Simulation summary

crystal, symmetry, case, theory, remark, result
"1T-TiS2 monolayer, free-standing, with adjacent upper-face and lower-face S vacancies at minimum separation and one Rh atom", -, "adsorbed state, 46-atom supercell of the sheet", r²SCAN+rVV10, -, Φ (atom side) 5.56 eV
Cu, Fm-3m, "free-standing 2.27 nm thick (111) film, 11 atomic layers", RPBE on rescaled r²SCAN geometries, this method missed its lab check on elements' work functions, work function 4.57 eV
one K atom on free-standing pristine monolayer 1T-TiS2, -, "where it lands, in a periodic sheet of 48 atoms", r²SCAN+rVV10, -, Φ (atom side) 4.29 eV
pseudomorphic Rh overlayer on Ag(100), -, 3 ML film, r²SCAN+rVV10, -, "work function Φ 4.93 eV; closest film–substrate contact to Ag, first film layer 2.82 angstrom; q_Bader per atom (first layer) -0.07 e; unsigned Hirshfeld spin moment per atom in the outermost layer 0.51 μB; top-layer d-band center, ε_d − E_F -1.53 eV"